Calculated properties

amorphous InGaZnO4 of low density (5.53 g/cm³), Ga atom (bonded to 5 O at 1.85 to 2.26 Å), defect-free, quenched sample 8 by HSE06 on r²SCAN geometries (remark: such values missed their lab check; a learned potential made the glass) => ⁷¹Ga C_Q 26.3 MHz